Simulation summary

[r2SCAN] ericlaxmanite (As2Cu4O9): elastic stiffness C24 = 9.0 GPa, elastic stiffness C25 = -9.4 GPa, elastic stiffness C26 = -7.8 GPa, elastic stiffness C34 = 3.9 GPa, elastic stiffness C35 = -15.4 GPa, elastic stiffness C36 = 0.7 GPa
[r2SCAN] PrOs4As12 (Im-3): elastic stiffness C11 = 282 GPa, elastic stiffness C12 = 76.2 GPa, elastic stiffness C44 = 81.7 GPa
[r2SCAN] Zn3(BO3)(PO4) (Cm): elastic stiffness C44 = 29.7 GPa, elastic stiffness C55 = 47.9 GPa, elastic stiffness C66 = 25.5 GPa, elastic stiffness C15 = 9.8 GPa, elastic stiffness C25 = 7.6 GPa, elastic stiffness C35 = -14.6 GPa
[r2SCAN+rVV10] C16H4F10N4 (P-1): elastic stiffness C24 = -0.9 GPa, elastic stiffness C25 = -0.7 GPa, elastic stiffness C26 = -10.8 GPa, elastic stiffness C34 = -2.0 GPa, elastic stiffness C35 = -6.1 GPa, elastic stiffness C36 = 2.3 GPa
[r2SCAN] thortveitite-type In2Ge2O7 (C2/m): elastic stiffness C11 = 239 GPa, elastic stiffness C12 = 119 GPa, elastic stiffness C13 = 121 GPa, elastic stiffness C22 = 188 GPa, elastic stiffness C23 = 122 GPa, elastic stiffness C33 = 227 GPa
[r2SCAN] Pd7Ga2Sn (I4/mmm): elastic stiffness C11 = 202 GPa, elastic stiffness C12 = 134 GPa, elastic stiffness C13 = 126 GPa, elastic stiffness C33 = 209 GPa, elastic stiffness C44 = 46.3 GPa, elastic stiffness C66 = 66.0 GPa
[r2SCAN] Cu2Ga4Mg3 (C2/m, No. 12): elastic stiffness C11 = 103 GPa, elastic stiffness C12 = 54.8 GPa, elastic stiffness C13 = 63.5 GPa, elastic stiffness C22 = 142 GPa, elastic stiffness C23 = 55.4 GPa, elastic stiffness C33 = 79.3 GPa
[r2SCAN] BiInLa2O7 (Imma, No. 74): elastic stiffness C44 = 74.1 GPa, elastic stiffness C55 = 74.4 GPa, elastic stiffness C66 = 68.6 GPa
[r2SCAN+rVV10] C14H15NOS (Pc, No. 7): elastic stiffness C44 = 6.8 GPa, elastic stiffness C55 = 5.1 GPa, elastic stiffness C66 = 3.7 GPa, elastic stiffness C15 = -4.8 GPa, elastic stiffness C25 = -1.8 GPa, elastic stiffness C35 = -2.0 GPa
[r2SCAN] CrV5 (Cmmm, No. 65): elastic stiffness C11 = 188 GPa, elastic stiffness C12 = 143 GPa, elastic stiffness C13 = 158 GPa, elastic stiffness C22 = 283 GPa, elastic stiffness C23 = 107 GPa, elastic stiffness C33 = 202 GPa
[r2SCAN] AlGa8Pt6 (R-3, No. 148): elastic stiffness C11 = 211 GPa, elastic stiffness C12 = 111 GPa, elastic stiffness C13 = 122 GPa, elastic stiffness C33 = 263 GPa, elastic stiffness C44 = 51.9 GPa, elastic stiffness C14 = 0.4 GPa
[r2SCAN] La2Pd4Pt2P (I4/mmm) (remark: elastically unstable): elastic stiffness C11 = 160 GPa, elastic stiffness C12 = 144 GPa, elastic stiffness C13 = 105 GPa, elastic stiffness C33 = 183 GPa, elastic stiffness C44 = -22.8 GPa, elastic stiffness C66 = 38.3 GPa
[r2SCAN+rVV10] C14H12CoF2O6 (P21/c): elastic stiffness C46 = 3.3 GPa
[r2SCAN+U] MgNb4O12V (P1, No. 1): elastic stiffness C11 = 192 GPa, elastic stiffness C12 = 86.4 GPa, elastic stiffness C13 = 54.1 GPa, elastic stiffness C22 = 221 GPa, elastic stiffness C23 = 64.3 GPa, elastic stiffness C33 = 188 GPa
[r2SCAN] WMo (C2/m): elastic stiffness C46 = 0.1 GPa
[r2SCAN+rVV10] Ag2BaSeSnTe3 (P1, No. 1): elastic stiffness C11 = 47.8 GPa, elastic stiffness C12 = 19.6 GPa, elastic stiffness C13 = 19.8 GPa, elastic stiffness C22 = 50.8 GPa, elastic stiffness C23 = 21.7 GPa, elastic stiffness C33 = 50.5 GPa
[r2SCAN+rVV10] C8H8EuNO9 (P-1): elastic stiffness C11 = 33.6 GPa, elastic stiffness C12 = 17.1 GPa, elastic stiffness C13 = 18.4 GPa, elastic stiffness C22 = 46.8 GPa, elastic stiffness C23 = 19.9 GPa, elastic stiffness C33 = 117 GPa
[r2SCAN] AlMnNiPt (F-43m, No. 216) (remark: elastically unstable): elastic stiffness C11 = 115 GPa, elastic stiffness C12 = 209 GPa, elastic stiffness C44 = 106 GPa
[r2SCAN+rVV10] CuSeTe2Y4 (P2/m, No. 10): elastic stiffness C44 = 44.1 GPa, elastic stiffness C55 = 47.1 GPa, elastic stiffness C66 = 36.4 GPa, elastic stiffness C15 = -17.4 GPa, elastic stiffness C25 = 22.9 GPa, elastic stiffness C35 = -0.8 GPa
[r2SCAN] Cs2F6Sn (P-3m1, No. 164): elastic stiffness C11 = 45.6 GPa, elastic stiffness C12 = 19.9 GPa, elastic stiffness C13 = 16.5 GPa, elastic stiffness C33 = 32.4 GPa, elastic stiffness C44 = 13.3 GPa, elastic stiffness C14 = -3.3 GPa
[r2SCAN] Mn3Rh (I4/mmm, No. 139): elastic stiffness C11 = 174 GPa, elastic stiffness C12 = 97.2 GPa, elastic stiffness C13 = 91.1 GPa, elastic stiffness C33 = 181 GPa, elastic stiffness C44 = 104 GPa, elastic stiffness C66 = 110 GPa
[r2SCAN+rVV10] Nb2O5 (P21/m, No. 11): elastic stiffness C46 = -9.9 GPa
[r2SCAN] Zr5Ru6Al (Immm): elastic stiffness C44 = 79.2 GPa, elastic stiffness C55 = 125 GPa, elastic stiffness C66 = 78.8 GPa
[r2SCAN] Sn2ZnZr6 (P-62m, No. 189): elastic stiffness C11 = 194 GPa, elastic stiffness C12 = 72.9 GPa, elastic stiffness C13 = 81.8 GPa, elastic stiffness C33 = 142 GPa, elastic stiffness C44 = 73.1 GPa
[r2SCAN] BaO4W (P21/m, No. 11): elastic stiffness C46 = 5.8 GPa
[r2SCAN+rVV10] F10HPPb2 (P-1, No. 2): elastic stiffness C24 = 2.0 GPa, elastic stiffness C25 = 1.9 GPa, elastic stiffness C26 = 8.4 GPa, elastic stiffness C34 = -0.8 GPa, elastic stiffness C35 = 3.9 GPa, elastic stiffness C36 = -2.1 GPa
[r2SCAN] Al4Sr5 (C2/m, No. 12): elastic stiffness C11 = 30.1 GPa, elastic stiffness C12 = 24.7 GPa, elastic stiffness C13 = 16.6 GPa, elastic stiffness C22 = 53.6 GPa, elastic stiffness C23 = 15.6 GPa, elastic stiffness C33 = 51.1 GPa
[r2SCAN] BaO11Ta4 (P6322, No. 182) (remark: elastically unstable): elastic stiffness C11 = 177 GPa, elastic stiffness C12 = 226 GPa, elastic stiffness C13 = 123 GPa, elastic stiffness C33 = 415 GPa, elastic stiffness C44 = 99.5 GPa
[r2SCAN] FeIr2Rh (I-4m2, No. 119): elastic stiffness C11 = 416 GPa, elastic stiffness C12 = 238 GPa, elastic stiffness C13 = 207 GPa, elastic stiffness C33 = 470 GPa, elastic stiffness C44 = 201 GPa, elastic stiffness C66 = 202 GPa
[r2SCAN] Cu2Ni3Zn2 (C2/m, No. 12): elastic stiffness C11 = 265 GPa, elastic stiffness C12 = 147 GPa, elastic stiffness C13 = 103 GPa, elastic stiffness C22 = 217 GPa, elastic stiffness C23 = 144 GPa, elastic stiffness C33 = 249 GPa
[r2SCAN] Al2CoNb (P4/mmm, No. 123): elastic stiffness C11 = 296 GPa, elastic stiffness C12 = 91.7 GPa, elastic stiffness C13 = 106 GPa, elastic stiffness C33 = 257 GPa, elastic stiffness C44 = 133 GPa, elastic stiffness C66 = 82.6 GPa
[r2SCAN] GaGe2Ti8 (C2/m, No. 12): elastic stiffness C46 = 10.3 GPa